* AuAgTi4Zr6 [I4/mmm]: PET-MAD-S 1.6 (machine-learned potential) E_form -0.08 eV/atom
* ZnPb3Se2Te2 [R3m]: PET-MAD-S 1.6 (machine-learned potential) E_form -0.52 eV/atom
* Ca2BiTaO6 [R-3]: MS0 E_form -2.65 eV/atom
* LiCsSeO4 [F-43m]: r2SCAN E_form -1.59 eV/atom
* NiAgRu2 [P4mm]: SCAN E_form 0.28 eV/atom
* Cu8Ir [I4/mmm]: r²SCAN+rVV10 E_form 0.05 eV/atom
* KScSe2 [R-3m]: LAK E_form -1.82 eV/atom
* W3Ta2Nb [P-3m1]: rev-vdW-DF2 (remark: doubtful: it includes the strain energy of another functional's geometry) E_form -0.06 eV/atom